LuCrF6 (Imma) was studied in r2SCAN+U, where its density equals 3.54 g/cm³ and its energy above competing phases equals 61 meV/atom. Mn(PF₆)I (Imma) was studied in HSE06, where its calculated band gap equals 4.7 eV. FeCoRuP (P4/nmm) was studied in r2SCAN (remark: the magnetic order is undecided), where its net moment equals 0.0 μB per atom. Within r2SCAN, potassium metaphosphate (R3m) is found to have a density of 2.45 g/cm³, an energy above competing phases of 61 meV/atom and a cohesive energy of 4.94 eV/atom. Measurements on KPO3 (phase not stated) find a density of 2.45 g/cm³ (293 K).